DFT results

According to PET-MAD-S 1.6 (machine-learned potential), CdPbAs2 (space group P-4m2) (at 2 GPa) has a lowest optical phonon at the zone centre (negative if imaginary) of 31.83 cm⁻¹.

According to TPSS, wurtzite cadmium(II) telluride (space group P63mc) has a lowest optical phonon at the zone centre (negative if imaginary) of 29.06 cm⁻¹.

At the DFT-PBEsol level, GaAl (space group R-3m) (-1% isotropic strain within the (0001) plane) (remark: doubtful: the k-mesh, or the interpolation on it, may be too coarse) shows a lowest optical phonon at the zone centre (negative if imaginary) of 84.23 cm⁻¹.

At the PBEsol+D3(BJ) level, magnesium diiodide (space group R-3m) (-1.5% isotropic strain within the (0001) plane) shows a lowest optical phonon at the zone centre (negative if imaginary) of 70.52 cm⁻¹.

At the DFT-r2SCAN level, CaGa2P2 (space group P63/mmc) (P = 3 GPa) shows a lowest optical phonon at the zone centre (negative if imaginary) of 61.81 cm⁻¹.

At the GFN1-xTB (tight binding) level, 4H-Ge (space group P63/mmc) (+3% biaxial strain in the (10-10) plane) shows a lowest optical phonon at the zone centre (negative if imaginary) of 42.29 cm⁻¹.

According to SevenNet-0 (machine-learned potential), Ir2CoAl3 (space group C2/m) has a lowest optical phonon at the zone centre (negative if imaginary) of 70.29 cm⁻¹.

At the PBE+D3(BJ) level, Ga2TeSe (space group P-6m2) (+2.4% isotropic strain within the (0001) plane) shows a lowest optical phonon at the zone centre (negative if imaginary) of 20.74 cm⁻¹.

According to DFT-r2SCAN, LiScS2 (space group R-3m) (-3% isotropic strain within the (0001) plane) has a lowest optical phonon at the zone centre (negative if imaginary) of 198.3 cm⁻¹.

At the SevenNet-0 (machine-learned potential) level, AuZr2 (space group I4/mmm) shows a lowest optical phonon at the zone centre (negative if imaginary) of 78.94 cm⁻¹.

According to PET-OMAD-S (machine-learned potential), δ′-niobium(III) nitride (space group P63/mmc) (-2% isotropic strain within the (10-10) plane) has a lowest optical phonon at the zone centre (negative if imaginary) of 185.0 cm⁻¹.

At the rigid-ion Morse (force field) level, MgCo4O5 (space group R3m) shows a lowest optical phonon at the zone centre (negative if imaginary) of 54.62 cm⁻¹.

According to GFN1-xTB (tight binding), Pb5STe4 (space group I4/mmm) has a lowest optical phonon at the zone centre (negative if imaginary) of -182.2 cm⁻¹.

At the DFT-PBEsol level, B8 aluminum monophosphide (+1% isotropic strain within the (0001) plane) shows a lowest optical phonon at the zone centre (negative if imaginary) of 180.9 cm⁻¹.

According to SevenNet-0 (machine-learned potential), Sr2LaTaO6 (space group P4/mmm) has a lowest optical phonon at the zone centre (negative if imaginary) of -261.2 cm⁻¹.

At the SevenNet-l3i5 (machine-learned potential) level, FePtNi2 (space group Pmm2) shows a lowest optical phonon at the zone centre (negative if imaginary) of 56.57 cm⁻¹.